Simulation summary

MnGaGe (space group P4/nmm, #129), Rh dopant on a Ge site (RhGe), 1 out of 8 by PBEsol → substitution energy E_sub -0.22 eV
InGaAl2P4 (space group I-42m, #121), Zn dopant on an Al site (ZnAl), 1 out of 16 by r2SCAN+D3(BJ)-ATM → substitution energy E_sub 1.67 eV